| compound | space group | functional | permittivity at 633 nm (ε1) | permittivity at 633 nm (ε2) |
|---|---|---|---|---|
| hexagonal PtLaSb | P6₃mc, No. 186 | r2SCAN+rVV10 | 4.6 | 18 |
| tetragonal AuPdTi₂ | P4/mmm, No. 123 | r²SCAN | -3.9 | 15 |
| hexagonal Be₃Ni₂Lu | P6/mmm, No. 191 | r²SCAN | -5.1 | 11 |
| hexagonal SnAuPdLa | P6₃mc, No. 186 | r²SCAN | 0.31 | 12 |
| tetragonal Al₂Cu₂La | I4/mmm, No. 139 | r²SCAN | -1.7 | 15 |
| trigonal SnAu₄La₂Sb | P-3m1, No. 164 | r²SCAN | -4.4 | 18 |
| tetragonal PdNiSrAs₂ | I4/mmm, No. 139 | r²SCAN | -2.7 | 14 |
| ScNi2In2 | P4/nmm | r²SCAN | -2.4 | 20 |
| tetragonal Al₂Pd₂La | P4/nmm, No. 129 | r²SCAN | -9.2 | 11 |
| tetragonal SnZn₇La₂ | P-4m2, No. 115 | r²SCAN | -2.0 | 22 |
| rhombohedral GaIn₂Pd₄Sr | R-3m, No. 166 | r²SCAN | -7.0 | 9.8 |
| hexagonal ZnPdSm | P-62m, No. 189 | r²SCAN | -5.1 | 14 |
| monoclinic RhLa₄Ge | C2/c, No. 15 | r²SCAN | -0.38 | 21 |
| trigonal MgLa₃P₂N₆ | P-3m1, No. 164 | r²SCAN | 6.6 | 0.99 |
| Ca2NiRh3Ga4 | P-4m2 | r²SCAN | -10 | 16 |
| orthorhombic In₂Pt₂Mg | Pmmn, No. 59 | r²SCAN | -11 | 9.2 |
| Ag7Ga3 | C2/m | r²SCAN | -22 | 13 |
| hexagonal Ga₃Au₂Sc₃ | P-62m, No. 189 | r²SCAN | -6.2 | 16 |
| TiO | P-6m2 | r2SCAN+U | 19 | 24 |
| MgTiCu2 | Fm-3m | r²SCAN | -3.1 | 14 |
| rhombohedral Au₃Y₈Te₄Se | R-3m, No. 166 | r2SCAN+rVV10 | 3.1 | 5.4 |
| trigonal Zn₂Cu₂La₃As₄ | P-3m1, No. 164 | r²SCAN | 8.5 | 12 |
| tetragonal Pd₉Zr₂Hf | P4/mmm, No. 123 | r²SCAN | 33 | 33 |
| cubic thulium antimonide (TmSb) | Pm-3m, No. 221 | r2SCAN+rVV10 | 3.1 | 5.3 |
| CaNi3PtB | P6/mmm | r²SCAN | -3.1 | 20 |
| orthorhombic Sn₂PdBa | Cmcm, No. 63 | r²SCAN | -2.3 | 12 |
| monoclinic Pt₂GeBi₃ | Pm, No. 6 | r2SCAN+rVV10 | 0.19 | 30 |
| orthorhombic GaZn₈Au₄ | Pmm2, No. 25 | r²SCAN | -17 | 21 |
| tetragonal IrRuLaGe₂ | I-4m2, No. 119 | r²SCAN | 7.2 | 16 |
| monoclinic Ag₄Ni₂La₃ | C2/m, No. 12 | r²SCAN | -4.7 | 16 |
| tetragonal La₂Sr₄Sb₃O₂ | I4/mmm, No. 139 | r2SCAN+rVV10 | 10 | 2.7 |
| trigonal NbSrTeO₆ | P-31c, No. 163 | r²SCAN | 0.61 | 5.9 |